1. VW3 [P4/mmm]: DFT-PBEsol (remark: without LO-TO splitting) highest-frequency Γ mode without LO–TO splitting 294 cm^-1
2. NbSe [P63/mmc]: r²SCAN+SOC formation enthalpy -0.6 eV atom⁻¹